First-principles data

## CrTe [P4/nmm], (001) surface
r2SCAN+rVV10 results
electron work function: 5.06 eV